First-principles data

When NaLiCoBr4 [I-4] is calculated with r²SCAN+U+rVV10, the average Bader charge of Na is 0.88 e, the average Bader charge of Li is 0.90 e, the average Bader charge of Co is 1.09 e and the average Bader charge of Br is -0.72 e.
We ran r2SCAN meta-GGA on Zr3Ag4 [I4/mmm] and found that its average Bader charge of Zr is 1.09 e and its average Bader charge of Ag is -0.76 e.
We ran r2SCAN meta-GGA on GaCu3Pd4 [I4/mmm] and found that its average Bader charge of Pd is -0.34 e, its average Bader charge of Cu is 0.23 e and its average Bader charge of Ga is 0.68 e.
We ran r2SCAN meta-GGA on MnNb2Ti3 [P21/m] and found that its average Bader charge of Ti is 0.74 e, its average Bader charge of Nb is -0.48 e and its average Bader charge of Mn is -1.25 e.
We ran r2SCAN meta-GGA on Cu3S2 [P-421m] and found that its average Bader charge of Cu is 0.54 e and its average Bader charge of S is -0.80 e.
When In4Y2LaCa [R-3m] is calculated with r2SCAN meta-GGA, the average Bader charge of Ca is 1.31 e, the average Bader charge of La is 1.16 e, the average Bader charge of Y is 1.44 e and the average Bader charge of In is -1.34 e.
We ran r2SCAN meta-GGA on Y5Ge3C [P63/mcm] and found that its average Bader charge of Y is 1.65 e, its average Bader charge of Ge is -2.04 e and its average Bader charge of C is -2.15 e.
When C18H18GeSn [P-1] is calculated with r²SCAN+rVV10, the average Bader charge of Sn is 1.33 e, the average Bader charge of Ge is 0.84 e, the average Bader charge of C is -0.11 e and the average Bader charge of H is -0.01 e.
We ran r2SCAN meta-GGA on Al12Ga3Ag [P4/mmm] and found that its average Bader charge of Ag is -0.83 e, its average Bader charge of Ga is -0.56 e and its average Bader charge of Al is 0.21 e.
When CoAgTeO6 [Cc] is calculated with r²SCAN+U, the average Bader charge of Ag is 1.18 e, the average Bader charge of Co is 1.68 e, the average Bader charge of Te is 3.38 e and the average Bader charge of O is -1.04 e.
We ran r²SCAN+rVV10 on CsAs2Se4 [P-1] and found that its average Bader charge of Cs is 0.78 e, its average Bader charge of As is 0.59 e and its average Bader charge of Se is -0.49 e.
We ran r2SCAN meta-GGA on TcGaSr2O6 [Fm-3m] and found that its average Bader charge of Sr is 1.64 e, its average Bader charge of Ga is 2.06 e, its average Bader charge of Tc is 2.32 e and its average Bader charge of O is -1.27 e.
When Sr6As2PN [P21/c] is calculated with r²SCAN+rVV10, the average Bader charge of Sr is 1.38 e, the average Bader charge of As is -2.07 e, the average Bader charge of P is -2.06 e and the average Bader charge of N is -2.05 e.
When LiAsF6·3H2O [P63mc] is calculated with r²SCAN+rVV10, the average Bader charge of Li is 0.91 e, the average Bader charge of H is 0.62 e, the average Bader charge of As is 3.26 e, the average Bader charge of O is -1.24 e and the average Bader charge of F is -0.70 e.
When Gd2SiO7C [P-1] is calculated with r2SCAN meta-GGA, the average Bader charge of Gd is 2.26 e, the average Bader charge of Si is 3.31 e, the average Bader charge of C is 2.40 e and the average Bader charge of O is -1.46 e.
We ran r2SCAN meta-GGA on Sr3ReO6 [P21/c] and found that its average Bader charge of Sr is 1.61 e, its average Bader charge of Re is 2.86 e and its average Bader charge of O is -1.28 e.